Simulation summary

* OH-terminated amorphous SiO2 (4.1 OH nm⁻²), band of the bend of CH bonded to two C and Hf (mixed with the C-C stretch of CH bonded to two C and Hf; the 3rd highest in wavenumber of 6 such; 2 modes per cell) at the reacting site after the step O-H* + (O)2Hf(C5H5)(NMe2)* → (O)3Hf(C5H5)* + HNMe2 (earlier: HfCp(NMe2)3 binds at O-H and loses NMe2 as HNMe2, then the grafted group loses NMe2 as HNMe2 to another O-H), 1.5 nm² cell: r2SCAN+rVV10 (remark: such values missed their lab check in r2SCAN+rVV10; one small patch, and a learned potential made the glass; the product may have lower forms) harmonic band position averaged over modes with intensities as weights 1082 cm-1